Simulation summary

With PBEsol, we obtain for the neutral P vacancy (VP) (site 1 of 2) in SnIn2GeP4 (space group Fmm2, no. 42) (32-atom simulation cell) a density of states within about 0.4 eV of the Fermi level of 0.178 states/eV per atom.
Calculations on the neutral Ti vacancy (VTi) (site 2 of 3) in Ti5N2 (space group P-1, no. 2) (28-atom simulation cell) with MS-PBEl yield a density of states within about 0.4 eV of the Fermi level of 0.715 states/eV per atom.
Calculations on Pb substituting for Pd (site 2 of 2) in TiAl3-type Pd3In (space group I4/mmm) (1 in 24) with PBEsol yield a density of states within about 0.4 eV of the Fermi level of 0.477 states/eV per atom.
With r2SCAN, we obtain for Ir5Rh3 (space group P4/mmm, no. 123) a density of states within about 0.4 eV of the Fermi level of 1.059 states/eV per atom.